DFT results

Task: estimate the r2SCAN+rVV10 result for tetragonal CrPd4 (I4/m) (remark: not the ground state; doubtful: it includes the strain energy of another functional's geometry).
Answer: E_f -0.1 eV per atom

Task: estimate the HSE06 hybrid DFT result for tetragonal Y3PdAg2 (P4/mmm) (remark: doubtful: it includes the strain energy of another functional's geometry).
Answer: E_f -0.6 eV per atom

Q: What does r2SCAN+D3(BJ) give for hexagonal YTiPt (P-62m)?
A: The E_f is -0.9 eV per atom.

Task: estimate the r2SCAN meta-GGA result for tetragonal Ti2Pt2In (P4/mbm).
Answer: E_f -0.9 eV per atom